First-principles data

Calculations on PdNi<sub>5</sub> intermetallic [R32, #155] (ISPIN = 1) with DFT-PBEsol (remark: doubtful: it includes the strain energy of another functional's geometry) yield an energy relative to the ferromagnetic start of 71.58 meV per Ni atom.
With DFT-PBEsol, we obtain for CaCdBiF (calcium cadmium bismuth fluoride) [P4/nmm, #129] a volume of 22 Å³ per atom.
Calculations on W<sub>2</sub>MoGe<sub>3</sub>Si<sub>3</sub> [Cm, #8] ((001) in-plane biaxial strain of +1.5%) with SevenNet-l3i5 (machine-learned potential) yield a volume of 15 Å³ per atom.
With SevenNet-0 (machine-learned potential), we obtain for Cr2PCl [P-4m2] a lowest optical phonon at the zone centre (negative if imaginary) of 45.27 cm⁻¹.
With DFT-PBE, we obtain for β-manganese pyrovanadate ((100) in-plane biaxial strain of +3%) a net moment of 0.9 μB per atom.
With PW91, we obtain for Ir<sub>5</sub>Sn<sub>7</sub> intermetallic [I4mm, #107] (uniaxially strained by +3% along [001], zero transverse strain) (remark: doubtful) a density of states within about 0.4 eV of the Fermi level of 0.386 states/eV per atom.
With PET-OMAD-S (machine-learned potential), we obtain for BaPbTiSnO<sub>6</sub> [F-43m, #216] (uniaxially strained by +2.4% along [001], zero transverse strain) an energy relative to the unstrained cell of 6.021 meV/atom and a uniaxial stress, positive in tension of 5.932 GPa.
Calculations on YBiAl<sub>2</sub>O<sub>6</sub> (yttrium bismuth aluminum oxide) [R32, #155] with DFT-PBE yield a mean electron mass of 0.39 electron masses.
Calculations on HfSnO<sub>4</sub> (hafnium tin oxide) [P2<sub>1</sub>, #4] (using the HfTiO<sub>4</sub> cell parameters) with DFT-PBEsol yield a mean distance to the nearest neighbour of 2.017 Å and a mean distance from the Sn site to its 7 nearest neighbours of 2.094 Å.
With LAK, we obtain for KScZr<sub>2</sub>O<sub>6</sub> (potassium scandium zirconium oxide) [Amm2, #38] (remark: doubtful) a mean electron mass of 1.82 electron masses.
Calculations on chromium nitride [I4/mmm, #139] (at 10 gigapascals) with DFT-PBEsol yield a lattice constant a of 2.857 Å, a lattice constant c of 4.023 Å, a density of 6.674 g/cm³ and a mean distance to the nearest neighbour of 2.012 Å. As measured, CrN (fcc, Fm-3m) at ambient pressure has a density of 6.12 g/cm³.
Calculations on MnFe<sub>2</sub> intermetallic [Fmmm, #69] with MEAM (force field) yield a bulk modulus of 162 GPa.
With PET-OMAD-S (machine-learned potential), we obtain for GeSi<sub>2</sub>O<sub>6</sub> [C2, #5] (uniaxial [001] strain of +1%) (remark: without LO-TO splitting) a top optical phonon of 1089 cm⁻¹.
Calculations on CuCo2Ni [P3m1] with PET-OMat-S (machine-learned potential) yield an elastic constant C44 of 61.26 GPa, a Poisson's ratio (Hill average) of 0.305, a longitudinal speed of sound in a polycrystal of 5.564 km/s, a transverse speed of sound in a polycrystal of 2.949 km/s and an elastic Debye temperature of 440.6 K.
With DFT-PBE, we obtain for PtPdF<sub>8</sub> (platinum palladium fluoride) [C2, #5] (uniaxial [100] strain of +0.5%) (remark: doubtful) a hole mass (harmonic mean over directions) of 3.374 m_e.
Calculations on B<sub>3</sub>BiAsSb [P3m1, #156] with HSE06@PBE yield a theoretical band gap of 1.0 eV.